Simulation summary

gas-phase oxidative addition Rh(EtCp)(CO) + CH4 → RhH(EtCp)(CH3)(CO) / ωB97M-V//ωB97X-D3(BJ) (remark: this method missed its lab check on activation energies) / transition-state enthalpy at 298 K (relative to the separated reactants, singlet path, step 2 of 2): -22.1 kJ/mol